Formula	Symmetry	System	Functional	DOS within ~0.2 eV of EF [states/eV per atom]
rock-salt YBi	Fm-3m	(001) surface, 15.8 Å film	DFT (PBE)	0.130